Simulation summary

PBEsol run on Sc6PtSn2 (space group P31m), neutral vacancy on the Sc sublattice (13-fold site), calculated in a cell of 27 atoms finished: DOS near EF (about ±0.4 eV) = 1.209 states/eV per atom
r²SCAN+rVV10 run on (11-20) PbVAsO6 surface (space group P312), 7.5 Å thick finished: conduction band minimum below the vacuum level = 5.2 eV
PBEsol run on orthorhombic perovskite potassium metaniobate, neutral Nb on the K site, 30-atom supercell, referenced to the pure elements finished: energy of formation = 3.0 eV
optB86b-vdW run on Ca2Pd2Bi (space group P4/mbm), (100) surface, 11.6 Å film (remark: doubtful: it includes the strain energy of another functional's geometry) finished: surface energy γ = 1.0 J/m²
HISS run on Ba4PdAu (space group C2/c), (001) surface, 6.4 Å film finished: calculated energy band gap = 0.0 eV
r²SCAN run on MgTiNi4 (space group F-43m), Co dopant on a Ni site, 1 of 16 replaced finished: unit-cell edge length a = 6.667 Å, average distance from the dopant site to its 6 nearest neighbors = 2.348 Å, volume change per atom = -0.179 %
HSE06 run on Ca3Ni4In4 (space group I-43m) finished: calculated energy band gap = 0.0 eV
LDA run on MoVC2 (space group P-3m1) finished: mean atomic volume = 10 A^3/atom
rVV10 run on epsilon-indium(II) selenide, Cd dopant on an In site (site 2 of 2), 1 of 16 replaced (remark: doubtful: the moment doesn't fit the electron count, so bands are partly filled on this k-mesh) finished: cell spin magnetic moment = 0.544 μ_B, largest local magnetic moment (spin contribution) = 0.035 μ_B
PBEsol+DMFT run on BaMnFeP2 (space group I-4m2) finished: maximum long-time d-shell magnetic moment in the paramagnetic phase = 2.210 μ_B, max. instantaneous d moment = 2.820 μ_B
HSE06 run on EuLaI4 (space group C2/c), Ti substituting for Eu, 1 in 4 (remark: doubtful) finished: DOS near EF (about ±0.4 eV) = 0.106 states/eV per atom
PBEsol run on V3WCr (space group C2/m) finished: DOS near EF (about ±0.2 eV) = 1.013 states/eV per atom
r²SCAN run on (100) WRu4Al3 surface (space group I4/mmm), 6.4 Å thick finished: mean distance to the closest neighbouring atom = 2.562 Å, z_max − z_min of the slab's atomic positions = 4.415 Å, shortest nearest-neighbor distance = 2.525 Å
HSE06 run on (010) Zr2TiN surface (space group Immm), 4.1 Å thick (remark: doubtful: it includes the strain energy of another functional's geometry) finished: surface energy γ = 1.9 J/m²
r²SCAN run on ScIn2Ga2N5 (space group Cm), neutral In on the Ga site (site 2 of 2), calculated in a cell of 30 atoms finished: mean outward relaxation of the nearest neighbours around the defect = 0.166 Å, maximum atomic displacement in the host lattice = 0.186 Å
HSE06 run on YIrAl4Si2 (space group P4/mmm), Ge dopant on an Al site, 1 of 16 replaced finished: DOS near EF (about ±0.4 eV) = 0.230 states/eV per atom
PBEsol run on La2Ir5Ni5 (space group Pmmm), Ag dopant on an Ir site (next to 4 Ir and 4 Ni), with 10% silver finished: DOS near EF (about ±0.4 eV) = 0.974 states/eV per atom
r²SCAN+D4 run on (100) MgCdS2 surface (space group P-4m2), 10.2 Å thick finished: IP = 6.3 eV
r²SCAN run on palladium(II) oxide chloride (space group I41/amd), neutral vacancy on the Cl sublattice, calculated in a cell of 30 atoms finished: cell spin magnetic moment = 1 μ_B, largest local magnetic moment (spin contribution) = 0.231 μ_B
PBEsol+D3(BJ) run on (100) Mg4CuZn surface (space group I422), 16.4 Å thick finished: work function φ = 3.5 eV
SOGGA run on V4Cr2Mn3 (space group P-3m1) (remark: doubtful: it includes the strain energy of another functional's geometry) finished: enthalpy of formation = -0.2 eV/atom
LDA+SOC run on Mg14YSc (space group P4/mmm), In substituting for Mg (next to 8 Mg), 7.14% In finished: DOS near EF (about ±0.4 eV) = 0.520 states/eV per atom
PBEsol run on (110) HfPt2Au surface (space group P4/mmm), 4.9 Å thick (remark: doubtful) finished: work function φ = 4.7 eV
r²SCAN run on HfPt2NiSi4 (space group Pm), Pd dopant on a Pt site (9-fold site), 1 of 8 replaced finished: DOS near EF (about ±0.4 eV) = 0.330 states/eV per atom
PBEsol run on (11-20) Mn2Fe5Co surface (space group P-6m2), 3.7 Å thick (remark: doubtful: the cells may differ in a second way, such as a distortion that only some of them made, so their differences needn't come from the stated change) finished: DOS near EF (about ±0.2 eV) = 1.196 states/eV per atom, spin polarisation of the electronic states near the Fermi level = -18.85 %, largest local magnetic moment (spin contribution) = 3.516 μ_B
r²SCAN run on BaSi (space group Pnma), (010) surface, 8.1 Å film finished: DOS near EF (about ±0.2 eV) = 1.028 states/eV per atom
PBEsol run on (11-20) Mo4InGeC2 surface (space group P-6m2), 7.8 Å thick finished: DOS near EF (about ±0.2 eV) = 0.654 states/eV per atom
r²SCAN run on BaCa2Ag3O6 (space group C2/m) finished: average bond length from Ca to its 8 closest atoms = 2.636 Å
HISS run on AgCo2NiF8, (010) slab, ~10 Å thick, indexed on the ordered crystal's axes, outermost F replaced by Cl (remark: doubtful: this k-mesh is coarse for a metal) finished: work function φ = 7.8 eV
r²SCAN+SOC run on CaSn2 (space group R-3m), In dopant on a Sn site (6-fold site), with 6.25% indium finished: DOS near EF (about ±0.4 eV) = 0.124 states/eV per atom
r²SCAN run on (100) CsCuSe surface (space group Cmcm), 10.9 Å thick finished: conduction band minimum below the vacuum level = 1.0 eV
r²SCAN run on Ti3Mo2Si3C8 (space group P3m1) finished: unit-cell edge length a = 3.177 Å, lattice constant c = 21.96 Å